Task: estimate the LDA result for orthorhombic SmMnB₂ (Pnma, no. 62) (compare: mixture) (remark: 4f moments left out).
Answer: largest atomic magnetic moment in the local density approximation 0.00 μ_B